{"compound": "SiO2", "space_group": "#141", "system": "on the lattice of GeO2", "method": "HSE06+BSE", "binding energy of the lowest zero-momentum exciton [eV]": 0.520, "index of refraction n at a wavelength of 589 nm accounting for electron-hole attraction": 1.844, "measured": "unstrained SiO2 (quartz, P3121): refractive index = 1.553 (at 589.3 nm, 293 K); unstrained SiO2 (α-quartz, P3121): exciton binding energy = 0.6 eV (single crystal, approximate, absorption edge minus first exciton peak)"}
{"compound": "ZnHfN2", "space_group": "I41/amd", "method": "MS0", "direction-averaged hole mass m_h (harmonic mean) [m_e]": 0.557, "ΔE (vs. P3m1 phase) [meV/atom]": 69.03}
{"compound": "Ag10InSn", "space_group": "#12", "system": "-1.5% biaxial strain in the (001) plane", "method": "PBEsol", "remark": "doubtful", "strain energy per atom [meV/atom]": 1.633}
{"compound": "Cu3AsO2Se2", "space_group": "#5", "method": "HSE06", "DOS within ~0.2 eV of E_F [states/eV per atom]": 0.420}
{"compound": "BaCu2As2", "space_group": "#129", "system": "+3.6% shear strain between [001] and [100]", "method": "HSE03", "calculated band gap [eV]": 0.00}
{"compound": "cooperite (PtS)", "system": "at 6 GPa", "method": "PBEsol", "remark": "without LO-TO splitting", "highest phonon wavenumber at q = 0 (without LO–TO splitting) [1/cm]": 500}
{"compound": "Zr4CN", "space_group": "Cmmm", "system": "-1% biaxial strain in the (010) plane", "method": "PBEsol", "lowest zone-center optical phonon frequency (negative if imaginary) [1/cm]": 53.72}
{"compound": "Fr2K2OBrCl", "space_group": "I4mm", "method": "PBEsol", "incompressibility [GPa]": 13}
{"compound": "MoB3", "space_group": "#166", "system": "+0.8% biaxial strain in the (0001) plane", "method": "PBEsol", "calculated band gap [eV]": 0.00}
{"compound": "HgZn3SSe3", "space_group": "Cm", "method": "r2SCAN50+SOC", "atomic volume [A^3/atom]": 23.1}
{"compound": "ordered Hf0.5Ti0.5Te3", "space_group": "#6", "method": "HSE06", "remark": "doubtful: it includes the strain energy of another functional's geometry", "formation energy [eV atom⁻¹]": -0.63}
{"compound": "Fe6AlGaGe4", "space_group": "Immm", "method": "HSE06", "DOS within ~0.4 eV of E_F [states/eV per atom]": 0.342, "spin polarization near the Fermi level [%]": -5.96, "maximum spin magnetic moment on a single atom [Bohr magnetons]": 2.800, "enthalpy of mixing ΔH_mix from the P6/mmm end members Fe3GaGe2 and Fe3AlGe2 [meV/atom]": 0.571}
{"compound": "PbCd3Se4", "space_group": "#121", "method": "LAK", "average electron effective mass [m_e]": 0.48}
{"compound": "Ti3Si4C7", "space_group": "#160", "system": "+1% biaxial strain in the (10-10) plane", "method": "PBEsol", "strain energy per atom [meV/atom]": 2.928, "average of the two in-plane principal stresses (tension taken as positive) [GPa]": 4.074}
{"compound": "Ba4Tl3InSb4", "space_group": "#8", "method": "rev-vdW-DF2", "remark": "doubtful: it includes the strain energy of another functional's geometry", "formation energy [eV atom⁻¹]": -0.68}
{"compound": "Ba4GeP", "space_group": "P4/mmm", "system": "+3.6% shear strain between [110] and [001]", "method": "r²SCAN", "mean nearest-neighbor separation [Å]": 3.356, "d_min(P–first shell) [Å]": 3.346, "distance from phosphorus to the furthest atom in its first coordination sphere [Å]": 3.397}
{"compound": "Ti3Al5", "space_group": "#42", "method": "EAM (force field)", "remark": "doubtful: it relaxed to a cell whose proportions differ from the given one's by over 8%", "atomic volume [A^3/atom]": 17.3}
{"compound": "ZnTl2SiP4", "space_group": "#121", "method": "r²SCAN", "remark": "doubtful", "average electron effective mass [m_e]": 0.13}
{"compound": "Hg2MgSeTe2", "space_group": "#44", "system": "at 3 GPa", "method": "r2SCAN+rVV10+SOC", "atomic volume [A^3/atom]": 29.9}
{"compound": "Fe3RuSi4", "space_group": "Im-3m", "method": "WC", "remark": "doubtful: the average over energy may be far from the value at the Fermi level itself, and can even change the other way", "DOS within ~0.4 eV of E_F [states/eV per atom]": 0.361}
{"compound": "AgAl2O3Br", "space_group": "#8", "system": "on the lattice of AgAl2O3I", "method": "MGGAC", "calculated band gap [eV]": 1.94}
{"compound": "Zr3Ti3Ge2As", "space_group": "#189", "system": "+2% biaxial strain in the (0001) plane", "method": "PET-MAD-S 1.6 (machine-learned potential)", "lowest zone-center optical phonon frequency (negative if imaginary) [1/cm]": 113.1}
{"compound": "Ag2Al", "space_group": "#11", "method": "PET-OMAD-S (machine-learned potential)", "formation energy [eV atom⁻¹]": -0.10}
{"compound": "HfRuCoAl", "space_group": "#216", "method": "LDA", "lowest zone-center optical phonon frequency (negative if imaginary) [1/cm]": 199.2}